Computed values

Crystal	Space group	System	Theory	Work function φ [eV]
GdPdSb	-	(10-10) thin film, thickness ~8 Å, Au replacing the outermost Pd atoms	LDA+U	4.85
IrRhZnGa	F-43m	(110) surface, 6.3 Å film	r2SCAN	4.85
In2AlPAs2	P-3m1	(10-10) surface, 10.0 Å film	r2SCAN+SOC	4.43
Al<sub>4</sub>NbNi<sub>2</sub>Ru<sub>3</sub>	Amm2, orthorhombic	(010) face, 6.3 Å thick film	r2SCAN+rVV10	4.90
In3GaTe4	R-3m	(11-20) surface, 8.6 Å film	PBEsol	4.56
NiPSc	Pnma, orthorhombic	(100) face, 12.5 Å thick film	r2SCAN	4.65
F<sub>6</sub>PdTa	-	two-dimensional (2D) nanosheet	r2SCAN	6.14
CaGaRhSr	R3m, rhombohedral	(11-20) face, 10.6 Å thick film	PBEsol	3.09
Mg<sub>3</sub>ScY<sub>2</sub>	P4/mmm, tetragonal	(110) face, 7.8 Å thick film	mTASK	3.39
CaCuRuSi<sub>2</sub>	-	(100) thin film, thickness ~8 Å, Sr replacing the outermost Ca atoms	LDA	3.83
BaInPt<sub>2</sub>	R-3m, rhombohedral	(11-20) face, 4.6 Å thick film	r2SCAN	3.69
C<sub>2</sub>GaTa<sub>4</sub>Zn	P-6m2, hexagonal	(11-20) face, 6.2 Å thick film	r2SCAN	3.72
AgAuLa<sub>2</sub>Mg<sub>4</sub>	Amm2, orthorhombic	(110) face, 9.9 Å thick film	PBEsol	3.50
VRh	P4/mmm	(101) surface, 6.5 Å film	MS-B86bl	4.63
RuNi4Al5	P4/mmm	(101) surface, 11.4 Å film	LDA	4.61
Ni<sub>3</sub>Pt<sub>4</sub>Ta<sub>2</sub>	-	(001) thin film, approximately 8 Å thick, indexed in the ordered unit cell, with Pd on the outermost Ni sites	HSE06	4.72